Computed values

Task: estimate the DFT-r2SCAN result for an O atom (bonded to 3 In and 1 Zn; 3.54 Å from the defect) at an O vacancy (charge 0; the missing O was bonded to 2 In and 1 Ga; nearest metals Ga at 1.6 Å, In at 1.8 Å, In at 2.4 Å, Ga at 3.3 Å and Zn at 3.4 Å) in amorphous InGaZnO4 (cooled at 3 K/ps) (remark: not checked against measurements; a learned potential made the glass; with the core hole its sign may differ).
Answer: initial-state O 1s binding-energy shift (relative to its element's mean in the defect-free film) 0.03 eV and initial-state O 1s binding-energy shift (relative to the same atom without the defect) -0.12 eV

Q: What does r2SCAN on HSE06 geometries give for a complex of fluorine at the oxygen position and fluorine at the oxygen position (FO–FO) in quartz (silica) (P3_221) (charge -1, spin 1/2, about C1 symmetry, nucleus: O with 2 Si at 1.59 to 1.68 Å, 3.71 Å from the atom with the most spin) (remark: this charge is never the stable one; in a test radical the isotropic part was over 25% off the all-electron value)?
A: The isotropic ¹⁷O hyperfine coupling a is -53.5 MHz and the axial ¹⁷O hyperfine coupling b (A∥ = a + 2b) is -8.58 MHz.

Q: What does scalar-relativistic r2SCAN give for a free pair of neutral lutetium and thallium atoms (lowest electronic state found, relative to the separate atoms) (remark: not checked against measurements)?
A: The interaction energy (1 Å apart) is 318.5 eV and the interaction energy (1.1 Å apart) is 202.6 eV.

Q: What does r2SCAN+rVV10 give for a free-standing (0001) film of 4 cation layers cut from hexagonal (P-3m1) La2O3 (indexed on a 3.9 × 3.9 × 6.1 Å cell, bare) (remark: not checked against measurements)?
A: The mean cation Bader charge in cation layer 1 (counted from the surface, mean of both faces) is 2.08 e and the mean cation Bader charge in cation layer 2 (counted from the surface, mean of both faces) is 2.08 e.

Task: estimate the ωB97M-V//ωB97X-D3(BJ) result for PF3⁻ formation from RhH(PF3)2 by gas-phase DEA with loss of neutral RhH(PF3) (remark: not checked against measurements).
Answer: thermochemical threshold energy at 0 K 1.81 eV

Task: estimate the DFT-r2SCAN result for a single F-for-O substitution in an amorphous oxide with cation composition In:Ga:Zn = 3:1:2 (at an O site originally bonded to Ga at 1.85 Å, Zn at 2.02 Å, Zn at 2.05 Å, In at 2.11 Å, Fermi level at the conduction band minimum, against ½F2 and ½O2) (remark: a learned potential made the glass; not checked against measurements; one site in one model).
Answer: formation energy (charge +1) -1.01 eV

Task: estimate the optB88-vdW//r2SCAN+rVV10 result for bis(ethylbenzene)molybdenum adsorbed on a full inhibitor layer of (dimethylamino)trimethylsilane (bound by SiMe3(NMe2) → SiC5H14N* + ½ H2; 2.0 per nm²), less one molecule per cell, on clean W(110) surface (1.48 nm² cell) (remark: not checked against measurements; a structure isn't fully relaxed).
Answer: molecular adsorption energy (negative if bound) -1.95 eV

Task: estimate the DFT-r2SCAN result for Ga-doped monoclinic ZrO2 (P21/c) with Ga on 12.5% of cation sites and charge-compensating vacancies on 3.12% of O sites (clamped to the polar phase's (001) plane at 0% biaxial strain, in its own lowest orientation, one quasi-random Zr28Ga4O62 cell) (remark: not checked against measurements).
Answer: computed band gap (counting any defect levels) 4.2 eV